Computed values

* amorphous In-Ga-Zn-O (In:Ga:Zn = 1:1:2), Ga atom (bonded to 4 O at 1.85 to 1.94 Å), pristine, quenched model 1: LAK on r2SCAN geometries (remark: such values missed their lab check; a learned potential made the glass) ⁷¹Ga quadrupole coupling constant (C_Q) 15.2 MHz
* a-GaZnO (Ga:Zn = 5:1), Ga atom (bonded to 5 O; 2.77 Å from the defect) at interstitial H (charge -1; as H on metal; nearest metals Ga at 1.6 Å, Ga at 2.5 Å, Ga at 2.8 Å, Ga at 3.0 Å and Ga at 3.3 Å): LAK on r2SCAN geometries (remark: such values missed their lab check; a learned potential made the glass; usually not the lowest form at this charge; the sign means little, as η is near 1) ⁷¹Ga quadrupole coupling constant (C_Q) -13.9 MHz
* amorphous In-Ga-Zn-O (In:Ga:Zn = 2:2:1), Ga atom (bonded to 4 O; 3.39 Å from the defect) at interstitial H (charge -1; as H on metal; nearest metals In at 1.7 Å, In at 3.1 Å, In at 3.2 Å, Ga at 3.4 Å and Ga at 3.5 Å): LAK on r2SCAN geometries (remark: such values missed their lab check; a learned potential made the glass; usually not the lowest form at this charge; includes a lasting rearrangement of the glass; the sign means little, as η is near 1) ⁷¹Ga quadrupole coupling constant (C_Q) 18.2 MHz
* amorphous InGaZnO<sub>4</sub> cooled from the melt at 270 K/ps, Ga atom (bonded to 4 O; 3.12 Å from the defect) at an O vacancy holding two H (charge 0; as two H on metals; the missing O was bonded to 2 In and 2 Zn; nearest metals Zn at 1.8 Å, Zn at 2.0 Å, In at 2.2 Å, Ga at 3.4 Å and Ga at 3.5 Å): HSE06 on r2SCAN geometries (remark: such values missed their lab check; a learned potential made the glass; includes a lasting rearrangement of the glass) ⁷¹Ga quadrupole coupling constant (C_Q) 15.9 MHz
* a-Ga<sub>2</sub>O<sub>3</sub>, Ga atom (bonded to 4 O; 3.65 Å from the defect) at interstitial H (charge +1; as a hydroxyl; nearest metals Ga at 2.4 Å, Ga at 2.5 Å, Ga at 3.0 Å, Ga at 3.3 Å and Ga at 3.4 Å): r²SCAN (remark: such values missed their lab check; a learned potential made the glass) ⁷¹Ga quadrupole coupling constant (C_Q) 20.7 MHz, asymmetry η<sub>Q</sub> of the quadrupole coupling tensor 0.57
* a-InGaO (In:Ga = 1:5), Ga atom (bonded to 6 O at 1.93 to 2.06 Å), pristine, quenched model 2: r2SCAN with semicore states (remark: such values missed their lab check; a learned potential made the glass) ⁷¹Ga quadrupole coupling constant (C_Q) -4.7 MHz
* amorphous In-Ga-Zn oxide (In:Ga:Zn = 10:1:1), Ga atom (bonded to 4 O; to 5 O without the defect; 2.26 Å from the defect) at an O vacancy (charge +2; the missing O was bonded to 2 In and 1 Ga; nearest metals In at 2.0 Å, In at 2.2 Å, Ga at 2.3 Å, In at 3.6 Å and Zn at 3.8 Å): r²SCAN (remark: such values missed their lab check; a learned potential made the glass; includes a lasting rearrangement of the glass) ⁷¹Ga quadrupole coupling constant (C_Q) -13.0 MHz, asymmetry η<sub>Q</sub> of the quadrupole coupling tensor 0.81
* amorphous In-Ga-Zn-O (In:Ga:Zn = 3:2:1), Ga atom (bonded to 4 O; 3.15 Å from the defect) at interstitial H (charge +1; as a hydroxyl; nearest metals Ga at 2.4 Å, Ga at 2.7 Å, In at 2.8 Å, Ga at 3.1 Å and Ga at 3.4 Å): r²SCAN (remark: such values missed their lab check; a learned potential made the glass) ⁷¹Ga quadrupole coupling constant (C_Q) 12.1 MHz, asymmetry η<sub>Q</sub> of the quadrupole coupling tensor 0.46
* a-InGaO (In:Ga = 3:1), Ga atom (bonded to 5 O at 1.84 to 2.16 Å), pristine, quenched model 4: r²SCAN (remark: such values missed their lab check; a learned potential made the glass) ⁷¹Ga quadrupole coupling constant (C_Q) -21.5 MHz, asymmetry η<sub>Q</sub> of the quadrupole coupling tensor 0.73
* a-InGaO (In:Ga = 1:1), Ga atom (bonded to 4 O at 1.82 to 1.90 Å) (the lower in coupling of 2 such), pristine, quenched model 4: HSE06 on r2SCAN geometries (remark: such values missed their lab check; a learned potential made the glass) ⁷¹Ga quadrupole coupling constant (C_Q) -18.3 MHz
* amorphous In-Ga-Zn-O (In:Ga:Zn = 1:3:2), Ga atom (bonded to 4 O at 1.83 to 1.84 Å), pristine, quenched model 2: r²SCAN (remark: such values missed their lab check; a learned potential made the glass) ⁷¹Ga quadrupole coupling constant (C_Q) 12.6 MHz, asymmetry η<sub>Q</sub> of the quadrupole coupling tensor 0.64
* amorphous In-Ga-Zn-O (In:Ga:Zn = 2:1:1), Ga atom (bonded to 5 O; 3.95 Å from the defect) at an O vacancy holding two H (charge +2; as one H on metal and a hydroxyl; the missing O was bonded to 3 In and 1 Zn; nearest metals Zn at 1.8 Å, In at 2.1 Å, In at 2.4 Å, In at 2.4 Å and Ga at 3.8 Å): LAK on r2SCAN geometries (remark: such values missed their lab check; a learned potential made the glass) ⁷¹Ga quadrupole coupling constant (C_Q) 18.8 MHz
* amorphous In-Ga-Zn oxide (In:Ga:Zn = 1:2:1), Ga atom (bonded to 6 O; 3.81 Å from the defect) at an O vacancy holding one H (charge -1; as H on metal; the missing O was bonded to 3 Ga; nearest metals Ga at 1.4 Å, Zn at 2.0 Å, Ga at 2.3 Å, Zn at 3.0 Å and Ga at 3.2 Å): LAK on r2SCAN geometries (remark: such values missed their lab check; a learned potential made the glass; metals trap two of the electrons, and in HSE06 such forms are almost never as stable as charge +1) ⁷¹Ga quadrupole coupling constant (C_Q) 18.5 MHz
* amorphous In-Ga-Zn oxide (In:Ga:Zn = 4:2:3), Ga atom (bonded to 4 O; 3.70 Å from the defect) at an O vacancy (charge +2; the missing O was bonded to 1 Ga and 2 Zn; nearest metals Zn at 2.0 Å, Ga at 2.1 Å, Zn at 2.3 Å, In at 3.5 Å and Ga at 3.6 Å): LAK on r2SCAN geometries (remark: such values missed their lab check; a learned potential made the glass) ⁷¹Ga quadrupole coupling constant (C_Q) -15.9 MHz
* a-GaZnO (Ga:Zn = 1:2), Ga atom (bonded to 4 O; 3.91 Å from the defect) at an O vacancy (charge 0; the missing O was bonded to 4 Zn; nearest metals Zn at 1.5 Å, Zn at 1.5 Å, Zn at 1.8 Å, Ga at 2.9 Å and Zn at 3.0 Å): LAK on r2SCAN geometries (remark: such values missed their lab check; a learned potential made the glass; the sign means little, as η is near 1) ⁷¹Ga quadrupole coupling constant (C_Q) 9.4 MHz
* amorphous In-Ga oxide (In:Ga = 1:2), Ga atom (neighbours O at 1.84, 1.93, 1.94, 1.97 and 1.99 Å; nearest metal Ga at 3.02 Å; 2.48 Å from the defect) at interstitial H (charge +1; as a hydroxyl; nearest metals Ga at 2.5 Å, Ga at 2.5 Å, Ga at 2.7 Å, Ga at 3.3 Å and Ga at 3.5 Å): HSE06 on r2SCAN geometries (remark: such values missed their lab check; a learned potential made the glass; the sign means little, as η is near 1) ⁷¹Ga quadrupole coupling constant (C_Q) -11.7 MHz, asymmetry η<sub>Q</sub> of the quadrupole coupling tensor 0.94
* amorphous In-Ga-Zn-O (In:Ga:Zn = 3:1:1), Ga atom (bonded to 4 O; 2.37 Å from the defect) at interstitial H (charge -1; as a hydroxyl; nearest metals Ga at 2.4 Å, Zn at 2.7 Å, Ga at 2.8 Å, Zn at 2.8 Å and Zn at 3.0 Å): HSE06 on r2SCAN geometries (remark: such values missed their lab check; a learned potential made the glass; it may ionize in a larger cell; metals trap two of the electrons, and in HSE06 such forms are almost never as stable as charge +1; includes a lasting rearrangement of the glass) ⁷¹Ga quadrupole coupling constant (C_Q) 18.6 MHz
* amorphous In-Ga-Zn-O (In:Ga:Zn = 1:1:4), Ga atom (neighbours O at 1.81, 1.81 and 1.84 Å; H at 1.73 Å; nearest metal Zn at 2.72 Å; 1.73 Å from the defect) at an O vacancy holding two H (charge 0; as two H on metals; the missing O was bonded to 1 Ga and 2 Zn; nearest metals Zn at 1.8 Å, Zn at 1.9 Å, Ga at 2.4 Å, Zn at 3.3 Å and Ga at 3.3 Å): LAK on r2SCAN geometries (remark: such values missed their lab check; a learned potential made the glass) ⁷¹Ga quadrupole coupling constant (C_Q) 18.4 MHz, asymmetry η<sub>Q</sub> of the quadrupole coupling tensor 0.61
* amorphous In-Ga oxide (In:Ga = 2:1), Ga atom (bonded to 4 O; 3.34 Å from the defect) at an O vacancy (charge 0; the missing O was bonded to 1 In and 2 Ga; nearest metals In at 1.7 Å, Ga at 1.8 Å, Ga at 2.5 Å, Ga at 3.3 Å and In at 3.4 Å): r²SCAN (remark: such values missed their lab check; a learned potential made the glass; includes a lasting rearrangement of the glass) ⁷¹Ga quadrupole coupling constant (C_Q) 7.7 MHz, asymmetry η<sub>Q</sub> of the quadrupole coupling tensor 0.84
* amorphous In-Ga-Zn-O (In:Ga:Zn = 4:1:1), Ga atom (bonded to 4 O; 3.19 Å from the defect) at interstitial H (charge -1; as H on metal; nearest metals In at 1.9 Å, Zn at 2.0 Å, In at 2.0 Å, Ga at 3.2 Å and In at 3.5 Å): r²SCAN (remark: such values missed their lab check; a learned potential made the glass; usually not the lowest form at this charge) ⁷¹Ga quadrupole coupling constant (C_Q) 19.6 MHz, asymmetry η<sub>Q</sub> of the quadrupole coupling tensor 0.60
* amorphous In-Ga-Zn-O (In:Ga:Zn = 1:4:1), Ga atom (bonded to 4 O; 3.70 Å from the defect) at an O vacancy (charge 0; the missing O was bonded to 3 Ga; nearest metals Ga at 1.5 Å, Ga at 1.7 Å, Ga at 2.3 Å, Ga at 3.1 Å and Zn at 3.1 Å): LAK on r2SCAN geometries (remark: such values missed their lab check; a learned potential made the glass; the sign means little, as η is near 1) ⁷¹Ga quadrupole coupling constant (C_Q) -27.8 MHz
* amorphous In-Ga-Zn-O (In:Ga:Zn = 2:1:3), Ga atom (bonded to 4 O; to 5 O without the defect; 2.29 Å from the defect) at an O vacancy holding one H (charge +1; as H on metal; the missing O was bonded to 2 In, 1 Ga and 1 Zn; nearest metals In at 2.1 Å, In at 2.3 Å, Ga at 2.3 Å, Zn at 3.0 Å and Zn at 3.4 Å): LAK on r2SCAN geometries (remark: such values missed their lab check; a learned potential made the glass) ⁷¹Ga quadrupole coupling constant (C_Q) 24.7 MHz
* a-GaZnO (Ga:Zn = 2:1), Ga atom (bonded to 4 O at 1.81 to 1.92 Å), pristine, quenched model 2: r2SCAN with semicore states (remark: such values missed their lab check; a learned potential made the glass) ⁷¹Ga quadrupole coupling constant (C_Q) 12.5 MHz
* amorphous In-Ga-Zn-O (In:Ga:Zn = 3:1:2), Ga atom (bonded to 4 O; 3.68 Å from the defect) at interstitial H (charge -1; as H on metal; nearest metals Zn at 1.6 Å, In at 2.1 Å, Zn at 2.6 Å, Zn at 2.7 Å and Zn at 3.1 Å): r²SCAN (remark: such values missed their lab check; a learned potential made the glass; usually not the lowest form at this charge; the sign means little, as η is near 1) ⁷¹Ga quadrupole coupling constant (C_Q) 13.5 MHz, asymmetry η<sub>Q</sub> of the quadrupole coupling tensor 0.99
* amorphous Ga-Zn oxide (Ga:Zn = 1:1), Ga atom (bonded to 5 O; 3.71 Å from the defect) at interstitial H (charge -1; as a hydroxyl; nearest metals Ga at 2.4 Å, Ga at 2.5 Å, Zn at 2.5 Å, Ga at 2.7 Å and Ga at 2.9 Å): HSE06 on r2SCAN geometries (remark: such values missed their lab check; a learned potential made the glass; metals trap two of the electrons, and in HSE06 such forms are almost never as stable as charge +1; includes a lasting rearrangement of the glass) ⁷¹Ga quadrupole coupling constant (C_Q) 15.8 MHz
* amorphous In-Ga-Zn oxide (In:Ga:Zn = 1:3:6), Ga atom (bonded to 4 O; 3.90 Å from the defect) at interstitial H (charge +1; as a hydroxyl; nearest metals Ga at 2.4 Å, Zn at 2.6 Å, Zn at 2.7 Å, Zn at 2.8 Å and Ga at 3.2 Å): HSE06 on r2SCAN geometries (remark: such values missed their lab check; a learned potential made the glass; the sign means little, as η is near 1) ⁷¹Ga quadrupole coupling constant (C_Q) 9.5 MHz